First-principles data

1. F/NH-terminated β-Si₃N₄(0001) (6.0 F/nm², 6.0 NH/nm²), etch step (*N)SiF3 + H2O(g) → *NH + SiF3(OH)(g) (H2O breaking the last Si-N back bond; once the site has reacted with 2 HF), 1.50 nm² cell: r2SCAN+rVV10 (remark: one edge is a state of the slab's back) lowest unoccupied energy level of the slab relative to vacuum after the reaction step and removal of any gaseous product -1.47 eV
2. ZrSSe (Se/Zr/S, bottom to top) atop monolayer ZrS₂, AbC AcB stacking, sites lettered from the bottom, anions in capitals, strained to a common lattice: DFT-LDA (remark: not checked against measurements) vertical distance between the nearest atomic planes of adjacent layers 2.891 Å, Δφ (electrostatic potential in vacuum, above minus below) 140.2 mV, ω_shear (rigid layers) 16.3 cm^-1, layer-breathing phonon frequency with the layers treated as rigid 40.9 cm^-1